Calculations on Mn3WO6 (space group R3) with HSE06 hybrid DFT yield a calculated Eg of 2.82 eV.
With HSE06 hybrid DFT, we obtain for Mg2CdWO6 (magnesium cadmium tungsten oxide) (space group R3) a calculated Eg of 4.24 eV.
With HSE06 hybrid DFT, we obtain for RbSn3As3 (rubidium tin arsenide) (space group Pnma) a calculated Eg of 1.37 eV.
With HSE06 hybrid DFT, we obtain for Cu15VMo8O32 (copper vanadium molybdenum oxide) (space group P1) a calculated Eg of 2.02 eV.
Calculations on Bi2In2Se5 (space group P-3m1) with r2SCAN+rVV10 yield a calculated Eg of 0.00 eV.
Calculations on Nd3FeO6 (neodymium iron oxide) (space group Cmc21) with r2SCAN meta-GGA (remark: 4f levels left out) yield a calculated Eg of 2.56 eV.
Calculations on CsCrO3Cl (space group Pnma) with HSE06 hybrid DFT yield a calculated Eg of 4.35 eV.
Calculations on Cs3Y3HgCd2Se9 (space group Cmcm) with DD-RSH-CAM with spin-orbit coupling yield a calculated Eg of 3.39 eV.
Calculations on ilmenite-type ZnSiO3 (space group R-3) with HSE06 hybrid DFT yield a calculated Eg of 5.96 eV.
With r2SCAN meta-GGA, we obtain for Ba2LuCuO4 (space group P4/mmm) a calculated Eg of 2.05 eV.
With r2SCAN meta-GGA, we obtain for LaNi2Si2 (lanthanum nickel silicide) (space group I4/mmm) a calculated Eg of 0.00 eV.
Calculations on Ag2HgSiSeS3 (space group Pc) with DD-r2SCANH with spin-orbit coupling yield a calculated Eg of 2.09 eV.